1. molybdenum (Mo) (Im-3m), in tension along [111], other stresses relaxed: DFT-r2SCAN d(Mo–Mo) (most elongated Mo–Mo bond, tensile strain ε = 0%) 2.729 angstrom, d(Mo–Mo) (most elongated Mo–Mo bond, tensile strain ε = 1%) 2.756 angstrom, d(Mo–Mo) (most elongated Mo–Mo bond, tensile strain ε = 2.5%) 2.797 angstrom, d(Mo–Mo) (most elongated Mo–Mo bond, tensile strain ε = 5%) 2.866 angstrom, d(Mo–Mo) (most elongated Mo–Mo bond, tensile strain ε = 7.5%) 2.934 angstrom, d(Mo–Mo) (most elongated Mo–Mo bond, tensile strain ε = 10%) 3.002 angstrom